{"compound": "HfZrTiPtS8", "space_group": "P2/m", "method": "r2SCAN+D3(BJ)", "remark": "doubtful: the cell and its end members may not have kept one structure", "enthalpy of mixing ΔH_mix from the P2/m end members Zr2TiPtS8 and Hf2TiPtS8 [meV atom⁻¹]": 0.301}